First-principles data

rhombohedral Hg$_2$Zn$_3$S$_3$Se$_2$ (R3m) was studied in PBE+D3, where its calculated bandgap energy equals 0.00 eV.